Simulation summary

Task: estimate the HSE06 on r2SCAN geometries result for an O atom (neighbours Ga at 1.82 Å (which has 4 O), In at 2.09 Å (6 O), In at 2.18 Å (5 O); 2.33 Å from the defect) at interstitial H (charge -1; as H on metal; nearest metals Zn at 1.6 Å, In at 1.9 Å, Ga at 2.8 Å, In at 2.9 Å and In at 2.9 Å) in non-crystalline In–Ga–Zn oxide with [In]:[Ga]:[Zn] = 1:2:1 (remark: such values missed their lab check; a learned potential made the glass; usually not the lowest form at this charge).
Answer: NQCC C_Q for ¹⁷O 5.66 MHz and quadrupolar asymmetry 0.80